Computed values

| Compound | Symmetry | Case | Method | Remark | Result |
|---|---|---|---|---|---|
| cobalt aluminide | - | (100) film, about 8 Å thick (on the ordered crystal's own axes), with Si for the outermost Al | DFT-LDA | - | total magnetic moment per atom 0.26 μB/atom |
| ordered Sn0.3Ge0.4Si0.3 | Cm | neutral Ge on the Si site (Ge_Si) (next to 1 Ge and 3 Si), 30-atom cell, from the pure elements | PET-OMat-S (machine-learned potential) | - | formation energy -0.17 eV |
| Mg3Se2S | Cmc2_1 | - | DFT-LDA | - | direction-averaged hole mass m_h (harmonic mean) 0.581 m₀ |
| ScGaSb2 | R-3m | - | PW91 | - | DOS within ~0.4 eV of E_F 0.637 states/eV per atom |
| ordered Sn0.5Si0.5HfO4 | Pm | - | HSE06 hybrid DFT | - | calculated band gap 4.57 eV |
| MgZn5O6 | Cm | - | DFT (PBEsol) | - | calculated largest energy gap near the Fermi level 1.057 eV; calculated highest occupied to lowest unoccupied eigenvalue gap 1.057 eV |
| Cr2Si2TeS5 | - | sheet | HSE06 hybrid DFT | not the ground state | total magnetic moment per atom 0.60 μB/atom |
| InGaN2 | Pmc21 | neutral Ga vacancy, 32-atom cell | DFT (PBEsol) | - | average outward breathing displacement of the defect's nearest neighbours 0.252 Å; maximum host-atom displacement 0.299 Å |
| TaRuNiAl | P4mm | - | DFT (PBEsol) | - | E_form -0.45 eV atom⁻¹ |
| TiNiGeSi | Pmn2_1 | (100) slab, 3.9 Å film | RPBE | - | workfunction 4.40 eV |
| gallium antimonide | - | (110) film, about 9 Å thick | r2SCAN meta-GGA | - | E_vac − E_VBM 4.62 eV |
| ordered Zr0.5Ti0.5O2 | P2_1 | Bi atom occupying a Ti lattice site (Bi_Ti), 1 in 4 | DFT (PBE) | doubtful | total spin moment per cell 0.315 μB; maximum site-projected spin moment 0.051 μB |
| ordered W0.5Mo0.5Al5 | P312 | Pb atom occupying an Al lattice site (Pb_Al) (site 3 of 5), 1 in 30 | DFT-LDA | - | unit-cell parameter a 4.890 Å; c 8.803 Å; ⟨d_NN⟩ (dopant site, 12-fold coordination) 2.854 Å; atomic volume change ΔΩ/Ω_0 2.048 % |
| ordered In0.6Al0.4P0.2As0.8 | Cm | Zn atom occupying an Al lattice site (Zn_Al) (site 2 of 2), 1 in 6 | DFT (PBEsol) | doubtful | substitution energy E_sub 0.95 eV |
| LaNiBN | P4/nmm | F atom occupying a N lattice site (F_N), 25% F | DFT (PBE) | - | DOS within ~0.4 eV of E_F 0.475 states/eV per atom |
| NaSbSSe | R3m | neutral interstitial H atom (H_i), 28-atom cell, from the pure elements | PET-OMat-S (machine-learned potential) | - | formation energy 0.70 eV |